Crystal; Symmetry; Case; Method; Result
LaPtAuSi₂; P4/nmm; (100) surface plane, 6.5 Å thick film; AM05; electronic DOS in a window of about ±0.2 eV centered on the Fermi energy 0.548 states/eV per atom
TaMo₂Si₆; C2/m; (100) surface plane, 17.8 Å thick film; r2SCAN+rVV10; electronic DOS in a window of about ±0.2 eV centered on the Fermi energy 0.300 states/eV per atom
TiCrC; R3m; (112̄0) surface plane, 7.4 Å thick film; MS-B86bl; electronic DOS in a window of about ±0.2 eV centered on the Fermi energy 0.696 states/eV per atom
InSn3Bi; P21/m; -; PBEsol+D3(BJ); electronic DOS in a window of about ±0.2 eV centered on the Fermi energy 0.522 states/eV per atom
Ni₅SiSe₂; I4/mmm; two-dimensional structure, 2 layers thick; r2SCAN+D3(BJ); electronic DOS in a window of about ±0.2 eV centered on the Fermi energy 0.548 states/eV per atom
Co₄PdNi; Amm2; (110) surface plane, 4.3 Å thick film; AM05; "electronic DOS in a window of about ±0.2 eV centered on the Fermi energy 1.257 states/eV per atom; electron spin polarization in an energy window around E_F -76.95 %; largest single-site spin moment (m_max) 1.905 μB"
LaGa3Al; I4mm; -; rMS-RPBEl; electronic DOS in a window of about ±0.2 eV centered on the Fermi energy 0.365 states/eV per atom
BaBi₃; Pm3̄m; (311) surface plane, 6.1 Å thick film; HSE06 hybrid DFT; electronic DOS in a window of about ±0.2 eV centered on the Fermi energy 0.308 states/eV per atom